Simulation summary

A hafnium-on-aluminum substitution adjacent to an oxygen-on-nitrogen substitution in 2H-AlN (charge -2, atom: O with 3 Al at 1.78 to 1.99 Å, 1 Hf at 2.09 Å and 1 N at 2.31 Å, part of the defect) was studied in HSE06 ΔSCF on r2SCAN geometries (remark: such values missed their lab check), where its core-level O 1s binding-energy shift (relative to O on N's site at charge +1) equals -4.29 eV.
Within PBEsol ΔSCF on r2SCAN+rVV10 geometries, a surface Ni atom (bonded to 4 Si, and to Cl and W of the adsorbate; 0.2 Å above the adsorbate-free surface's top heavy atom) beside intact adsorbed WCl5 on bare NiSi(010), in the setting Pnma, whose b is the shortest axis (coverage 0.89 per nm²) (remark: its lab check passed, but had no case like this; the thin slab distorts; the surface is metastable, as it has a lower form; its calibration, in a metal, may not carry over; at best metastable, as a reacted form is lower) is found to have a core-level Ni 2p3/2 binding energy (from the Fermi level, calibrated to one measured line) of 852.92 eV.